Simulation summary

DD-RSH-CAM gives N on O's site in bixbyite In2O3 (Ia-3) (remark: this charge state isn't settled) a shortest N–In bond length, q = -1 of 2.10 angstrom and a nitrogen displacement from the lattice site in the -1 charge state of 0.03 angstrom.